DFT results

Crystal & Symmetry & Method & Result \\
\hline
Ni$_{3}$TiSb$_{2}$P$_{6}$O$_{24}$ & R3 & DFT-HSE06 & calculated least direct gap 2.57 eV; calculated band gap with spin-orbit coupling 2.47 eV \\
InCuK$_{2}$Cl$_{6}$ & Fm-3m & DFT-HSE06 & calculated least direct gap 1.26 eV; calculated band gap with spin-orbit coupling 1.25 eV; calculated least direct gap with spin-orbit coupling 1.25 eV \\
TiCdAg$_{2}$S$_{4}$ & I-42m & DFT-r2SCAN & calculated least direct gap 1.50 eV \\
NaCoCrF6 & P-31c & DFT-HSE06 & calculated least direct gap 5.22 eV \\
Li2C6H4O8S2·2H2O & P-1 & DFT-HSE06 & calculated least direct gap 4.18 eV; calculated band gap with spin-orbit coupling 4.18 eV \\
Ca2CdBiSb & Cmc21 & DFT-HSE06 & calculated least direct gap 0.64 eV; calculated band gap with spin-orbit coupling 0.15 eV; calculated least direct gap with spin-orbit coupling 0.23 eV \\
CsY(NH2)4 & C2/c & DFT-HSE06 & calculated least direct gap 4.02 eV; calculated band gap with spin-orbit coupling 3.94 eV \\
Zr$_{3}$O$_{3}$N$_{2}$ & Cmcm & DFT-HSE06 & calculated least direct gap 4.21 eV; calculated band gap with spin-orbit coupling 4.08 eV \\
MgPb$_{3}$Cl$_{8}$ & R-3m & DFT-HSE06 & calculated least direct gap 4.30 eV; calculated band gap with spin-orbit coupling 3.71 eV; calculated least direct gap with spin-orbit coupling 3.84 eV \\
KAgCO3 & Ibca & DFT-r2SCAN & calculated least direct gap 2.69 eV \\
MnC₆N₂H₄Br₂ & No. 4 & DFT-HSE06 & calculated least direct gap 2.74 eV \\
NbLaBa$_{2}$O$_{6}$ & I4/m & DFT-HSE06 & calculated least direct gap 4.68 eV; calculated band gap with spin-orbit coupling 4.56 eV \\